Calculated properties

formula & case & method & remark & electron affinity from the bulk CBM, averaged over both surfaces [eV] \\
\hline
a free-standing (001) film of 5 cation layers cut from non-polar orthorhombic (Pbcn) HfO2 & indexed on a 4.9 × 5.7 × 5.2 Å cell, bare & one-shot HSE06 on r2SCAN+rVV10 orbitals and geometries & not checked against measurements; the k-mesh can miss a band edge & 1.82 \\